Calculated properties

PBEsol+SOC gives face-centered cubic Mo an electronic density of states near the Fermi level (within about 0.2 eV) of 1.232 states/eV per atom and a mean carrier speed at the Fermi energy of 5.468 10⁵ m/s.